[PBEsol+DMFT] Mg2TiZn (space group P4/mmm): largest long-lived d-shell local moment in the paramagnetic state = 0.962 μ_B, maximum instantaneous local moment of a d shell = 2.043 μ_B, quasiparticle mass renormalization = 1.801
[PBEsol+DMFT] NiPrRhSbSn (space group P4/nmm): largest long-lived d-shell local moment in the paramagnetic state = 0.118 μ_B, maximum instantaneous local moment of a d shell = 1.173 μ_B, quasiparticle mass renormalization = 1.123
[PBEsol+DMFT] LaCu3O4 (space group Pm-3n), at 8 GPa: largest long-lived d-shell local moment in the paramagnetic state = 0.141 μ_B, maximum instantaneous local moment of a d shell = 0.640 μ_B, quasiparticle mass renormalization = 1.322
[PBEsol+DMFT] HfTe6TiV (space group P3m1), -1.6% equibiaxial strain in (0001): largest long-lived d-shell local moment in the paramagnetic state = 1.429 μ_B, maximum instantaneous local moment of a d shell = 2.282 μ_B, quasiparticle mass renormalization = 2.035